First-principles data

When HfCl4 adsorbed on a full inhibitor layer of hexafluoroacetylacetone (enol) (bound by Hhfac + NH2* → C5HO2F6* + NH3; 1.7 per nm²) on amorphous Si3N4 with 4.3 NH2 and 4.3 NH per nm² (1.16 nm² cell, gas at 10 Pa) is calculated with transition-state theory on HSE06-D3(BJ)//r2SCAN+rVV10 (remark: not checked against measurements; one patch of a glass that a learned potential made; the slab has a lower form; with estimated vibrations), the log₁₀ of the equilibrium fractional surface coverage of the undissociated molecule at 250 °C, reactions excluded is -6.6.
When bis(ethylcyclopentadienyl)ruthenium adsorbed on a full inhibitor layer of trimethoxy(propyl)silane (bound by Si(nPr)(OMe)3 + H* → SiC5H13O2* + CH4O; 2.3 per nm²) on hydroxylated m-ZrO2(-111) with 4.5 bridging OH/nm² (1.33 nm² periodic slab, gas held at 10 Pa) is calculated with transition-state theory on ωB97M-V//r2SCAN+rVV10 (remark: not checked against measurements; with estimated vibrations), the log₁₀ of the equilibrium fractional surface coverage of the undissociated molecule at 250 °C, reactions excluded is -7.7.